First-principles data

formula  symmetry  system  theory  remark  result
F2FeO2Pb2  I4/mmm  -  HSE  doubtful  theoretical band gap 2.1 eV
CuIn2Cl4  C2/m  -  r²SCAN  doubtful: it includes the strain energy of another functional's geometry  energy of formation -0.9 eV per atom
ZrWSn2Se3S5  P1  -  GGA-PBEsol  -  density of states within about 0.4 eV of the Fermi level 0.397 states/eV per atom; shear modulus (Hill average) 19.17 GPa; Young's modulus (Hill average) 47.53 GPa; Poisson's ratio (Hill average) 0.240; longitudinal speed of sound in a polycrystal 3.266 km/s; transverse speed of sound in a polycrystal 1.911 km/s
CsH4K3  I4/mmm  -  r2SCAN+D3(BJ)  -  volume 25 Å³ per atom
AlCaGa2Zn  F222  -  r2SCAN+SOC  -  volume 19 Å³ per atom
HgMg2Se4Zn  P-4m2  -  BEEF-vdW  -  hole mass (harmonic mean over directions) 0.326 m_e; shear modulus (Hill average) 16.30 GPa; Young's modulus (Hill average) 43.51 GPa; elastic constant C11 71.08 GPa; elastic constant C12 23.62 GPa
Ta3Nb2  I4/mmm  -  GGA-PBEsol  -  bulk modulus 197 GPa
AgHg2InS4  I-42m  +2% uniaxial strain along [001]  DFT-LDA  without LO-TO splitting  top optical phonon 314 cm⁻¹